Calculated properties

According to PBEsol on HSE06 geometries, a complex of a substitutional titanium impurity at the aluminum site and a substitutional yttrium impurity at the aluminum site in wurtzite AlN (P63mc) (charge -1, spin 1, about Cs symmetry, nucleus: Al with 4 N at 1.89 to 1.92 Å, 2.85 Å from the atom with the most spin) (remark: the isotropic part lacks core polarization) has an a_iso(²⁷Al) of 4.87 MHz and an axial part b of the aluminum-27 hyperfine interaction (A∥ = A_iso + 2b) of 0.56 MHz.

According to HSE06, a complex of a substitutional calcium impurity at the aluminum site and a substitutional zirconium impurity at the aluminum site in alpha-Al2O3 (R-3c) (charge +2, spin 1, about C1 symmetry, nucleus: Al with 6 O at 1.79 to 2.16 Å, 2.16 Å from the atom with the most spin) (remark: the isotropic part lacks core polarization) has an a_iso(²⁷Al) of -12.2 MHz and an axial part b of the aluminum-27 hyperfine interaction (A∥ = A_iso + 2b) of 0.27 MHz.